We ran r2SCAN ΔSCF on HSE06 geometries on a Si atom (bonded to 3 O at 1.62 to 1.63 Å and 1 Si at 2.35 Å; 1.3 Å from the defect's centre; 5.1 Å into the amorphous SiO2 from the interface) at an O vacancy (charge 0; 4.4 Å into the amorphous SiO2 from the interface) in a stack of SiO2 on (11-20)-oriented SiC (4H polytype) (remark: atoms' shifts narrowly missed their lab check; one small model of the interface; the frozen core made Si's shifts 12% too large in test molecules; includes this model's interface dipole) and found that its Si 2p core-level shift (CLS) referenced to the average binding energy inside the 4H-SiC with the defect absent is 1.73 eV.